Computed values

| Formula | Symmetry | System | Method | Density of states within about 0.2 eV of the Fermi level [states/eV per atom] | Mean Fermi velocity [10⁵ m/s] |
|---|---|---|---|---|---|
| Hg1 S1 | Fm-3m | in the unit cell of PbS | r²SCAN | 0.597 | 3.996 |